Calculated properties

AgBr [No. 225]
functional: PBEsol
computed minimum direct band gap: 2.755 eV
observed: AgBr (phase not stated): smallest direct gap = 4.44 eV (4.2 K, exciton peak plus binding energy, optical absorption)